Simulation summary

With GGA-PBEsol, we obtain for Ti₆CuZn₂ (#139) (partner: MgO(001), face: (0 0 1)) a work of adhesion to MgO(001) by PBEsol of 1.96 J/m².